First-principles data

rev-vdW-DF2//r2SCAN+rVV10 gives the etch step *MoOCl + *Cl → MoOCl2(g) (the Mo is an adatom, and takes Cl from the terrace) on (110) surface of molybdenum carrying 3.6 Cl per nm² on the terrace (in-plane supercell area: 1.12 nm2) (remark: not checked against measurements; the open-shell product is less sure) an E_rxn to the isolated products of 5.54 eV and a product desorption energy, starting from its lowest-energy adsorption mode found of 5.14 eV.